With r2SCAN, we obtain for a-Y2O3 (remark: a learned potential made the glass) a static dielectric constant of 17.7. Calculations on amorphous 54ZrO2-35SiO2-11HfO2 (mol%) with r2SCAN+rVV10 (remark: a learned potential made the glass) yield a mass density ρ_m of 4.852 g/cm3, an E-modulus of 109 GPa, a ⟨CN_cation⟩ of 5.58, an average bond length d_avg of 2.000 Å and an energy of formation of -3.39 eV atom⁻¹. Calculations on amorphous Al64Zr36 oxide with r2SCAN+rVV10 (remark: a learned potential made the glass) yield a mass density ρ_m of 4.186 g/cm3, an E-modulus of 156 GPa, a ⟨CN_cation⟩ of 5.32, an average bond length d_avg of 1.952 Å and an energy of formation of -3.39 eV atom⁻¹. Calculations on a-Ge20Sb12Te46S22 with r2SCAN (remark: a learned potential made the glass) yield a static dielectric constant of 24.1. Calculations on a-Si0.75Al0.19Ca0.06O0.487N0.905 with r2SCAN (remark: a learned potential made the glass) yield a static dielectric constant of 8.39. Calculations on a-Ge18Se82 with r2SCAN with HSE06's shift (remark: a learned potential made the glass; this method failed a lab check: Tauc gap, between like materials) yield a calculated Tauc gap of 1.71 eV. With r2SCAN, we obtain for amorphous 44.2SiO2-39.5CaO-16.3Al2O3 (mol%) (remark: a learned potential made the glass) a static dielectric constant of 8.48. Calculations on amorphous 64.4HfO2-13La2O3-22.6TiO2 (mol%) with r2SCAN with HSE06's shift (remark: a learned potential made the glass) yield a calculated Tauc gap of 4.49 eV and a n(633 nm) of 2.133. With r2SCAN with HSE06's shift, we obtain for a-Si25Ag5Se70 (remark: a learned potential made the glass) a n(1550 nm) of 2.415. Calculations on amorphous 65.2GeO2-24.3ZrO2-10.5Bi2O3 (mol%) with r2SCAN+rVV10 (remark: a learned potential made the glass) yield a mass density ρ_m of 5.130 g/cm3, an E-modulus of 62.6 GPa, a ⟨CN_cation⟩ of 4.83, an average bond length d_avg of 1.976 Å and an energy of formation of -2.10 eV atom⁻¹. Calculations on amorphous Ta92Si8 oxide with r2SCAN (remark: a learned potential made the glass) yield a static dielectric constant of 16.7. With r2SCAN, we obtain for a-Fe59B29Ge12 (remark: a learned potential made the glass) a mass density ρ_m of 7.164 g/cm3, an average atomic coordination of 11.4, an average bond length d_avg of 2.417 Å and an energy of formation of 0.0339 eV atom⁻¹.